First-principles data

Zr$_2$HS$_3$Cl$_3$ (Cm)
functional: r2SCAN+rVV10
calculated energy gap: 2.5 eV

YBiAl$_2$O$_6$ (R3)
functional: HSE06, of the electrons alone, at long wavelengths
double refraction: 0.023
real part of the refractive index: 2.150